Calculated properties

Within r²SCAN, the recoil ejection of Zn from the surface of restructured form of amorphous InGaZnO₄ with OH (Zn atom 1.66 Å below the topmost atom, with 4 Zn-O bonds to the surface, recoil along the outward surface normal, 1.16 nm² cell, 0 K) (remark: a learned potential made the glass) is found to have a ⟨d(Zn-O)⟩ to the surface before the kick of 1.97 Å, a net Bader charge of the kicked zinc atom prior to recoil of 1.31 e and a mean partial charge from Bader analysis on the oxygen attached to it before momentum transfer of -1.28 e.